Crystal & Symmetry & Case & Method & Maximum distance from O to its first-shell neighbors [Å] & ε_⊥ (normal to the (001) plane) [%] \\
\hline
ZrGeO₄ (zirconium orthogermanate) & Cmmm & +1.5% biaxial strain in the (001) plane & HSE & 2.153 & -0.929 \\
GaNbO4 & C2/m & +1.5% biaxial strain in the (001) plane & r²SCAN & 2.196 & -1.028 \\